Computed values

- BaLiSF (P4/nmm, tetragonal): DFT (r2SCAN) mean Bader basin volume (Li) 3.5 Å³, mean Bader basin volume (Ba) 24.8 Å³, mean Bader basin volume (S) 36.6 Å³, mean Bader basin volume (F) 14.7 Å³
- Zn₅Pr (P6/mmm, hexagonal): DFT (r2SCAN) mean Bader basin volume (Pr) 21.6 Å³, mean Bader basin volume (Zn) 16.6 Å³
- PdNi₂Sc₅ (I4/mcm, tetragonal): DFT (r2SCAN) mean Bader basin volume (Sc) 13.1 Å³, mean Bader basin volume (Ni) 24.4 Å³, mean Bader basin volume (Pd) 34.5 Å³
- Cr₂AsN (Pmmn, orthorhombic): DFT (r2SCAN) mean Bader basin volume (Cr) 9.2 Å³, mean Bader basin volume (As) 19.8 Å³, mean Bader basin volume (N) 11.2 Å³
- PdZn2 (Cmm2): DFT (r2SCAN) mean Bader basin volume (Pd) 17.3 Å³, mean Bader basin volume (Zn) 12.3 Å³
- CuPdMg₂ (P4/mmm, tetragonal): DFT (r2SCAN) mean Bader basin volume (Mg) 5.7 Å³, mean Bader basin volume (Pd) 27.8 Å³, mean Bader basin volume (Cu) 22.8 Å³
- Pa₂Br₈Cl (C2/m, monoclinic): r2SCAN+rVV10 mean Bader basin volume (Pa) 19.3 Å³, mean Bader basin volume (Br) 37.6 Å³, mean Bader basin volume (Cl) 29.7 Å³
- C₁₀H₁₁BrN₃O₃Re (P-1, triclinic): r2SCAN+rVV10 mean Bader basin volume (Re) 14.2 Å³, mean Bader basin volume (C) 9.7 Å³, mean Bader basin volume (O) 19.6 Å³, mean Bader basin volume (N) 12.2 Å³, mean Bader basin volume (H) 5.9 Å³, mean Bader basin volume (Br) 38.7 Å³
- Mo₃V₂TiB₄ (Amm2, orthorhombic): DFT (r2SCAN) mean Bader basin volume (Ti) 8.8 Å³, mean Bader basin volume (V) 9.8 Å³, mean Bader basin volume (Mo) 13.5 Å³, mean Bader basin volume (B) 9.7 Å³
- Ga₂Pd₃Mn (P4/mmm, tetragonal): DFT (r2SCAN) mean Bader basin volume (Mn) 11.9 Å³, mean Bader basin volume (Pd) 17.4 Å³, mean Bader basin volume (Ga) 11.9 Å³
- Sr3In3Al2 (Cmcm): DFT (r2SCAN) mean Bader basin volume (Sr) 22.0 Å³, mean Bader basin volume (In) 39.2 Å³, mean Bader basin volume (Al) 26.2 Å³
- Ba6IrP2I3 (C2/m): r2SCAN+rVV10 mean Bader basin volume (Ba) 29.6 Å³, mean Bader basin volume (Ir) 40.2 Å³, mean Bader basin volume (P) 42.8 Å³, mean Bader basin volume (I) 53.3 Å³
- KBa₄B₃O₉ (Ama2, orthorhombic): DFT (r2SCAN) mean Bader basin volume (K) 20.5 Å³, mean Bader basin volume (Ba) 23.0 Å³, mean Bader basin volume (B) 1.8 Å³, mean Bader basin volume (O) 16.6 Å³
- Zn₄CuPt₅ (P4/mmm, tetragonal): DFT (r2SCAN) mean Bader basin volume (Pt) 18.0 Å³, mean Bader basin volume (Cu) 10.2 Å³, mean Bader basin volume (Zn) 10.0 Å³
- PbHgYb (P6₃/mmc, hexagonal): DFT (r2SCAN) mean Bader basin volume (Yb) 19.3 Å³, mean Bader basin volume (Hg) 29.4 Å³, mean Bader basin volume (Pb) 31.9 Å³
- MnCrAs (P4/nmm, tetragonal): DFT (r2SCAN) mean Bader basin volume (Cr) 12.2 Å³, mean Bader basin volume (Mn) 13.2 Å³, mean Bader basin volume (As) 23.0 Å³